1. supported Re6 cluster on the bare (101̄0) facet of ZnO in the wurtzite (B4) structure: r2SCAN+rVV10 (remark: this method missed its lab check; reactions weren't searched for, so a lower one may exist) energy of a surface-bond-breaking form relative to the ground-state intact form -2.68 eV
2. a 3-atom Ni cluster on TiN(111), with a full layer of F in the places of the next N: r2SCAN+rVV10 (remark: an idealized termination; this method missed its lab check; reactions weren't searched for, so a lower one may exist) energy of a surface-bond-breaking form relative to the ground-state intact form -2.80 eV
3. a 4-atom Mo cluster on α-cristobalite SiO2(101) with 2.4 OSiMe3 and 2.4 OH per nm²: r2SCAN+rVV10 (remark: this method missed its lab check; reactions weren't searched for, so a lower one may exist) energy of a surface-bond-breaking form relative to the ground-state intact form -2.67 eV
4. supported Nb cluster (2 atoms) on clean TiO₂(110) in the rutile structure: r2SCAN+rVV10 (remark: depends on the slab's thickness; this method missed its lab check; reactions weren't searched for, so a lower one may exist) energy of a surface-bond-breaking form relative to the ground-state intact form -1.70 eV